DFT results

We ran r2SCAN+rVV10 on the reaction [C6H7N]* + MoCl5 → [C6H7N]·MoCl5 at a full inhibitor layer of aniline (bound by aniline → aniline*; 0.9 per nm²) on fluorine-functionalized amorphous Al₂O₃ at a coverage of 7.2 F/nm² (1.11 nm² surface unit cell) (remark: one patch of a glass that a learned potential made; the slab has a lower form) and found that its Bader partial charge on the reacting Al atom in the transition-state structure is 2.60 e, its Bader partial charge on the reacting N atom in the transition-state structure is -1.31 e and its Bader partial charge on the reacting Mo atom in the transition-state structure is 2.06 e.